| compound | case | functional | longest O-H bond length within the adsorbate [Å] |
|---|---|---|---|
| H2O on CH2CHCH2-precovered Rh(111) (3.0 CH2CHCH2/nm²) | 1.01 nm² of surface per periodic cell | rev-vdW-DF2 | 0.99 |